Computed values

PbSi$_{7}$ [Pm] was studied in PET-OMat-S (machine-learned potential), where its bulk modulus K equals 73 GPa.
rock-salt NbC [Fm-3m] was studied in PBE, where its bulk modulus K equals 301 GPa. As measured, it has a bulk modulus of 320 GPa (298 K, isothermal).
h-boron nitride (input structure in space group P63/mmc) was studied in vdW-DF-C09, where its bulk modulus K equals 164 GPa. When it is measured, the bulk modulus is 36 GPa (h-BN).
cadmium telluride [Fm-3m] (keeping the MnTe lattice) was studied in PBEsol, where its bulk modulus K equals 143 GPa. Measurements on unstrained CdTe (zincblende, F-43m) find a bulk modulus of 42.5 GPa (ultrasonic).
ordered Hg$_{0.25}$Zn$_{0.75}$S$_{0.5}$Se$_{0.5}$ [P3m1] was studied in PBEsol, where its bulk modulus K equals 66 GPa.
β-titanium was studied in r2SCAN, where its bulk modulus K equals 101 GPa. Experimentally, it has a bulk modulus of 89.6 GPa (β, adiabatic, just above the transformation temperature to the β-phase).
AgCu$_{11}$Al$_{4}$ [P-4m2] was studied in PET-OMAD-S (machine-learned potential), where its bulk modulus K equals 131 GPa.
ordered Mg$_{0.5}$Cd$_{0.5}$SnO$_{3}$ [R3] was studied in SevenNet-0+D3(BJ) (machine-learned potential), where its bulk modulus K equals 141 GPa.
In$_{3}$ScO$_{6}$ [R3] was studied in MACE-MPA-0+D3(BJ) (machine-learned potential), where its bulk modulus K equals 163 GPa.
RuFe [Pm-3m] was studied in r2SCAN (remark: doubtful), where its bulk modulus K equals 228 GPa.
Within PET-OMat-S (machine-learned potential), AuCuSbBi [P3m1] is found to have a bulk modulus K of 74 GPa.
ordered MoS$_{0.5}$SeTe$_{0.5}$ [Cm] was studied in PET-OMAD-S+D3(BJ) (machine-learned potential), where its bulk modulus K equals 73 GPa.
Within MACE-MPA-0 (machine-learned potential), rutile SnO2 [P42/mnm] (started as rutile) is found to have a bulk modulus K of 174 GPa. Measurements on it find a bulk modulus of 211.73 GPa (rutile, 298 K, isothermal, Hill average from single-crystal constants, ultrasonic pulse).
Within Stillinger-Weber (force field), ordered Cd$_{0.5}$Zn$_{0.5}$S$_{0.5}$Se$_{0.5}$ [Pmm2] is found to have a bulk modulus K of 69 GPa.
ZrWNbC$_{3}$ [P3m1] was studied in PET-OMAD-S (machine-learned potential), where its bulk modulus K equals 282 GPa.
Fe$_{4}$MnNi$_{2}$ [R-3m] was studied in PET-OMat-S (machine-learned potential), where its bulk modulus K equals 150 GPa.